formula, symmetry, case, theory, remark, result
tungsten, Im-3m, "vacancy-assisted diffusion of substitutional gold on tungsten sites, path: the lowest for long-range travel", DFT (r2SCAN), -, migration barrier 2.01 eV
diffusion of the pair of substitutional S and a vacancy on Si sites in bulk C54 TiSi2, -, -, DFT (r2SCAN), this method missed its lab check, migration barrier 0.89 eV
CoSi2, Fm-3m, "Cr migration by the vacancy mechanism, on Co's site, paired with a vacancy of Co", PBEsol on r2SCAN geometries, not checked against measurements; an upper bound; activation energies built on it missed their lab check, migration barrier (in all three dimensions) 2.50 eV; top of the highest hop in which the guest moves (above the lowest guest-vacancy pair) 2.32 eV
boundary diffusion of the substitutional-Cl/Ir-site-vacancy pair along the Σ3 (112) symmetric tilt boundary with [1-10] tilt axis in CsCl-type IrAl, -, -, DFT (PBEsol), not checked against measurements; a path might leave an antisite behind; a lower path may exist, "migration barrier (along [11-1]) 5.55 eV; migration barrier in the easiest direction minus the bulk's 0.25 eV; migration barrier in the easiest direction minus the bulk's, plus the segregation energy -1.25 eV"
boundary diffusion of the substitutional-Cl/Ru-site-vacancy pair along the Σ3 (112) symmetric tilt boundary with [1-10] tilt axis in CsCl-type RuAl, -, -, RPBE, not checked against measurements; a path might leave an antisite behind, "migration barrier (along [1-10]) 2.79 eV; migration barrier (along [11-1]) 3.04 eV; migration barrier in the easiest direction minus the bulk's 0.64 eV; migration barrier in the easiest direction minus the bulk's, plus the segregation energy -0.86 eV"
dinickel silicide, Pnma, "vacancy-mediated molybdenum diffusion, Ni-substitutional, in a pair with V_Ni, axes chosen so that c > a > b", optB86b-vdW on r2SCAN geometries, not checked against measurements; activation energies built on it missed their lab check, migration barrier (along [010]) 1.78 eV; upper bound on the migration barrier (in all three dimensions) 2.29 eV; top of the highest hop in which the guest moves (above the lowest guest-vacancy pair) 1.55 eV
Ni2Al3, P-3m1, "vacancy-mediated titanium diffusion, substitutional on the Al site, paired with V_Al", optB86b-vdW on r2SCAN geometries, not checked against measurements; an upper bound; activation energies built on it missed their lab check, migration barrier (within the (001) plane) 0.68 eV; upper bound on the migration barrier (in all three dimensions) 0.98 eV; top of the highest hop in which the guest moves (above the lowest guest-vacancy pair) 0.62 eV
diffusion of the interstitial F along the (211) twin boundary in θ-CuAl2, -, -, DFT (PBEsol), not checked against measurements, "migration barrier (along [01-1]) 1.35 eV; migration barrier (in the plane, perpendicular to [01-1]) 1.35 eV; migration barrier in the easiest direction minus the bulk's 1.11 eV; migration barrier in the easiest direction minus the bulk's, plus the segregation energy 0.69 eV"
TaSi2, P6222, "V migration by the vacancy mechanism, on Ta's site, paired with a vacancy of Ta", PBEsol on r2SCAN geometries, not checked against measurements; an upper bound; activation energies built on it missed their lab check, migration barrier (in all three dimensions) 5.59 eV; top of the highest hop in which the guest moves (above the lowest guest-vacancy pair) 5.33 eV
interstitial-mechanism diffusion of F along the Σ3 (112)/[1-10] symmetric tilt grain boundary of RhAl (CsCl type), -, -, DFT (r2SCAN), not checked against measurements, "migration barrier (along [1-10]) 1.23 eV; migration barrier (along [11-1]) 1.54 eV; migration barrier in the easiest direction minus the bulk's 0.56 eV; migration barrier in the easiest direction minus the bulk's, plus the segregation energy -0.93 eV"
Ti2AlC, P63/mmc, "Hf migration by the vacancy mechanism, on Al's site, paired with a vacancy of Al", DFT (r2SCAN), not checked against measurements; an upper bound; activation energies built on it missed their lab check, migration barrier (within the (001) plane) 1.04 eV; top of the highest hop in which the guest moves (above the lowest guest-vacancy pair) 0.81 eV
RuTi, Pm-3m, "vacancy-mediated lanthanum diffusion, substitutional on the Ti site, paired with V_Ti", DFT (r2SCAN), not checked against measurements; an upper bound; activation energies built on it missed their lab check, migration barrier (in all three dimensions) 2.91 eV; top of the highest hop in which the guest moves (above the lowest guest-vacancy pair) 0.73 eV
diffusion of the interstitial O along the coincidence interface of Al3Sc(111) with Si-terminated 3C-SiC(111), -, "4:13 heterointerface supercell, azimuthal angle 13.9°, misfit strain of 4.1% and 4.1% accommodated in SiC", DFT (r2SCAN), this method missed its lab check; an idealized interface, "migration barrier (along [10-1]) 1.86 eV; migration barrier (along [-12-1]) 1.86 eV; migration barrier in the easiest direction minus the bulk's 1.27 eV; migration barrier in the easiest direction minus the bulk's, plus the segregation energy -0.29 eV"
tantalum monocarbide, Fm-3m, "vacancy-mediated iron diffusion, substitutional on the C site, paired with V_C", RPBE on r2SCAN geometries, not checked against measurements; activation energies built on it missed their lab check, migration barrier (in all three dimensions) 2.14 eV; top of the highest hop in which the guest moves (above the lowest guest-vacancy pair) 1.29 eV
diffusion of the pair of substitutional Ti and a vacancy on Si sites in bulk C11b MoSi2, -, -, DFT (PBEsol), not checked against measurements, migration barrier 1.11 eV
diffusion of the pair of substitutional Ge and a vacancy on Si sites along the Σ13 (510)[001] symmetric tilt grain boundary in diamond-cubic Si, -, charge 0, DFT (PBEsol), not checked against measurements, "migration barrier (along [001]) 1.76 eV; migration barrier (along [1-50]) 1.98 eV; migration barrier in the easiest direction minus the bulk's 1.41 eV; migration barrier in the easiest direction minus the bulk's, plus the segregation energy 0.08 eV"
vanadium mononitride, P-6m2, diffusion of interstitial manganese, RPBE on r2SCAN geometries, not checked against measurements; a lower path may be missing, migration barrier (along [001]) 1.74 eV; upper bound on the migration barrier (in all three dimensions) 2.08 eV; solution energy at the highest saddle (against bulk Mn) 9.17 eV
ditantalum nitride, P-31m, diffusion of interstitial indium, DFT (r2SCAN), not checked against measurements, migration barrier (within the (001) plane) 1.64 eV; upper bound on the migration barrier (in all three dimensions) 3.29 eV; solution energy at the highest saddle (against bulk In) 10.77 eV
diffusion of the Ti vacancy along the coincidence interface of C54 TiSi2(001) with N-terminated wurtzite AlN(000-1), -, "AlN strained 2.5% and 1.9% to fit a 4:9 ratio of surface cells at 0.1° rotation, in the setting with a shortest and c longest", DFT (r2SCAN), this method missed its lab check; an idealized interface, "migration barrier (along [110]) 1.67 eV; migration barrier (in the plane, perpendicular to [110]) 1.67 eV; migration barrier in the easiest direction minus the bulk's -2.18 eV; migration barrier in the easiest direction minus the bulk's, plus the segregation energy -4.23 eV"
diffusion of the pair of substitutional Mo and a vacancy on Si sites along the (011) twin boundary in MnP-type NiSi, -, -, DFT (PBEsol), not checked against measurements; a path might leave an antisite behind, "migration barrier (along [100]) 1.82 eV; migration barrier (along [01-1]) 1.71 eV; migration barrier in the easiest direction minus the bulk's 0.34 eV; migration barrier in the easiest direction minus the bulk's, plus the segregation energy -0.32 eV"
argutite (germania), -, "diffusion of interstitial palladium, path: the lowest for long-range travel along one line, charge +2", DFT (PBEsol), not checked against measurements, migration barrier 0.87 eV; migration volume (positive if pressure raises the barrier) -0.1 Å³; slope of the migration barrier with tensile biaxial strain in the (001) plane -26 meV/%; slope of the migration barrier with tensile strain under uniaxial stress along [100] -6 meV/%
nickel disilicide, Fm-3m, diffusion of interstitial germanium, DFT (r2SCAN), not checked against measurements, migration barrier (in all three dimensions) 1.07 eV; solution energy at the highest saddle (against bulk Ge) 5.95 eV
niobium trialuminide, I4/mmm, "vacancy-mediated osmium diffusion, substitutional on the Al site, paired with V_Al", PBEsol on r2SCAN geometries, not checked against measurements; activation energies built on it missed their lab check, migration barrier (within the (001) plane) 1.25 eV; upper bound on the migration barrier (in all three dimensions) 1.59 eV; top of the highest hop in which the guest moves (above the lowest guest-vacancy pair) 1.25 eV
Si vacancy on Ru/Si-terminated Pnma Ru2Si(100), -, "most stable termination, unreconstructed", RPBE, the same calculation in r2SCAN missed its lab check on pure metals' adatoms; its lowest form is Ru vacancy plus Ru on Si's site; a lower path may exist; a lower form of the defect may exist; may depend on the cell's size; may not be converged with the cell's size; uses lower magnetic states in which it wasn't relaxed; this ideal face wouldn't be stable in equilibrium, "migration barrier (along [010]) 1.63 eV; activation energy of diffusion, formation plus migration (along [010], stoichiometric crystal at 300 °C) 2.88 eV; migration barrier counted from the lowest metastable state on its path (along [010]) 1.46 eV"